First-principles data

Within HSE06-D3(BJ)//r2SCAN+rVV10 with a ωB97M-V cluster correction, the reaction O-SiH2Me* + H2O → O-SiHMe(OH)* + H2 (co-reactant's ligand exchange; following O-H* + SiH3Me → O-SiH2Me* + H2; the grafted Si is bonded to one O of the surface) on amorphous SiO2 with 4.1 OH per nm² (1.45 nm² cell) (remark: r2SCAN+rVV10 missed its lab check on barriers; one patch of a glass that a learned potential made) is found to have a ΔE‡ relative to the adsorbed reactants of 1.45 eV, an E(TS) − E(separated reactants) of 0.83 eV and a backward activation energy from the adsorbed product complex of 2.08 eV.